Calculated properties

- zinc-blende GaSb (F-43m), interstitial B: DD-RSH-CAM nearest-neighbor B-Ga distance (charge state -1) 2.01 Å